According to r²SCAN ΔSCF on HSE06 geometries, an O atom (bonded to 2 Hf at 1.92 to 1.93 Å with an angle of 139°; 2.3 Å from the defect's centre; 0.3 Å into the monoclinic HfO2 from the interface) at interstitial H (charge -1; 1.2 Å into the monoclinic HfO2 from the interface) in a stack of m-phase HfO₂(001) on an amorphous SiO₂ layer (remark: atoms' shifts narrowly missed their lab check; one small model of the interface) has an O 1s core-level shift relative to the mean binding energy inside the defect-free monoclinic HfO₂ of -1.11 eV.